{"formula": "C10H8CdN6Se2", "sg": "P21/c", "xc": "r²SCAN+rVV10", "formation energy [eV atom⁻¹]": 0.06}
{"formula": "Y3Sc", "sg": "P-6m2", "xc": "DFT-r2SCAN", "real part of the dielectric function at 633 nm": 0.08, "ε_2 at 633 nm": 20}